Cl(i) in Nb2N (niobium subnitride) (P-31m) (alternative local-minimum site for Cl (6 Nb, 1 N neighbours, host N displaced off lattice), 2.07 Å from the nearest ideal Nb position) was studied in r2SCAN (remark: not checked against measurements; the lowest interstitial has a host atom off its site, which may take a high barrier to reach), where its energy relative to the most stable r2SCAN site (Cl with 6 Nb and 1 N neighbors, host N displaced off the lattice sites) excluding zero-point energy equals 0.07 eV.